Simulation summary

1. tetragonal (P42/nmc) ZrO2 with Se on 3.12% of the anion sites, Zr32O62Se2 cell at its equilibrium lattice parameters: r2SCAN+rVV10 (remark: the tetragonal cell is distorted, and is tetragonal only on average) volume per cation site 35.06 Å³
2. wurtzite-type ZnO with lithium substituted on 25% and aluminum on 25% of the cation sites, no applied stress, one quasirandom Zn24Li12Al12O48 supercell, lowest-energy route found for polarity inversion of 48 f.u., path unconstrained: r2SCAN+rVV10 volume per cation site (at the transition state) 22.09 Å³, c/a ratio (at the transition state) 1.599, calculated band gap (at the transition state) 1.55 eV
3. La/V co-doped tetragonal HfO2 (P42/nmc) with 3.12% La and 3.12% V on the cation sites, cell and ions relaxed to zero stress, single Hf30LaVO64 SQS cell: r2SCAN+rVV10 (remark: the tetragonal cell is distorted, and is tetragonal only on average) volume per cation site 33.56 Å³
4. wurtzite-type AlN with calcium substituted on 16.7% and hafnium on 16.7% of the cation sites, (0001) film, 0% biaxial strain, one Al32Ca8Hf8N48 SQS, lowest-barrier unconstrained switching path found, 48 f.u.: r2SCAN+rVV10 volume per cation site (at the transition state) 24.51 Å³, c/a ratio (at the transition state) 1.578, calculated band gap (at the transition state) 2.08 eV
5. antipolar orthorhombic Pbca ZrO2 with an indium cation fraction of 6.25% and a compensating oxygen-vacancy concentration of 1.56% of O sites, coherent with the (111) plane of the polar phase at 0% biaxial strain, in its own most stable orientation, one SQS supercell (Zr30In2O63): r2SCAN+rVV10 volume per cation site 33.91 Å³, mean in-plane stress (positive if tensile) 0.9 GPa
6. polar orthorhombic (Pca21) Hf0.5Zr0.5O2 with Al on 3.12% of the cation sites and P on 3.12% of the cation sites, zero pressure, single Hf15Zr15AlPO64 SQS realization, uniform (no nucleation or domain walls) switching through the tetragonal phase: r2SCAN+rVV10 (remark: the tetragonal structure is distorted) volume per cation site (at the transition state) 33.45 Å³, calculated band gap (at the transition state) 4.40 eV
7. NaCl-type AlN with 25% Zn and 25% Sn substitution on the cation sublattice, cell and ions relaxed to zero stress, single Al24Zn12Sn12N48 SQS cell: r2SCAN+rVV10 volume per cation site 19.46 Å³
8. antipolar orthorhombic Pbca Hf0.5Zr0.5O2 with a gadolinium cation fraction of 6.25% and a compensating oxygen-vacancy concentration of 1.56% of O sites, coherent with the (001) plane of the polar phase at +2% biaxial strain, in its own most stable orientation, one SQS supercell (Hf15Zr15Gd2O63): r2SCAN+rVV10 volume per cation site 34.35 Å³, mean in-plane stress (positive if tensile) 6.7 GPa